Calculated properties

We ran DFT-PBEsol on BaSrMgAs2 in Cmc21 (at 1.5 GPa) (remark: doubtful) and found that its direction-averaged optical dielectric constant is 9.410 and its orientationally averaged refractive index in the long-wavelength limit is 3.067. We ran r2SCAN+D3(BJ)-ATM on SrHfF6 in Fm-3m (starting from the Fm-3m structure) and found that its direction-averaged optical dielectric constant is 1.823, its orientationally averaged refractive index in the long-wavelength limit is 1.350 and its extraordinary minus ordinary refractive index is 0.000. We ran DFT-PBEsol on Lu4InGaN6 in P2/m (remark: doubtful) and found that its direction-averaged optical dielectric constant is 9.719 and its orientationally averaged refractive index in the long-wavelength limit is 3.118. We ran r2SCAN+D3(BJ)-ATM on YLuO3 in Pnma (+1.5% equibiaxial strain in (001)) and found that its direction-averaged optical dielectric constant is 4.125 and its orientationally averaged refractive index in the long-wavelength limit is 2.031. When Ga4AlAs3N2 in C2 is calculated with DFT-r2SCAN (remark: doubtful), the direction-averaged optical dielectric constant is 9.766 and the orientationally averaged refractive index in the long-wavelength limit is 3.125. When Be2SeS in Cmmm is calculated with DFT-PBEsol, the direction-averaged optical dielectric constant is 5.548 and the orientationally averaged refractive index in the long-wavelength limit is 2.355. When Li2BaSnTe2Se2 in Fmm2 (at the lattice parameters of Li2SrSnTe2Se2) is calculated with DFT-PBEsol (remark: doubtful), the direction-averaged optical dielectric constant is 7.723 and the orientationally averaged refractive index in the long-wavelength limit is 2.779. When Ac4SeS3Cl4 in P-43m is calculated with EV93, the direction-averaged optical dielectric constant is 4.394, the orientationally averaged refractive index in the long-wavelength limit is 2.096 and the extraordinary minus ordinary refractive index is 0.000. When In2C3N6 in R32 is calculated with DFT (LDA), the direction-averaged optical dielectric constant is 4.285, the orientationally averaged refractive index in the long-wavelength limit is 2.070 and the extraordinary minus ordinary refractive index is 0.681. When cubic YOH in F-43m is calculated with DFT (LDA), the direction-averaged optical dielectric constant is 4.939, the orientationally averaged refractive index in the long-wavelength limit is 2.222 and the extraordinary minus ordinary refractive index is 0.000. When Fr2Cu2TiTe4 in C222 is calculated with DFT-r2SCAN, the direction-averaged optical dielectric constant is 6.534 and the orientationally averaged refractive index in the long-wavelength limit is 2.556. When MgCd3S3Se in P3m1 (-1.2% equibiaxial strain in (0001)) is calculated with DFT-PBEsol (remark: doubtful), the direction-averaged optical dielectric constant is 5.928 and the orientationally averaged refractive index in the long-wavelength limit is 2.435.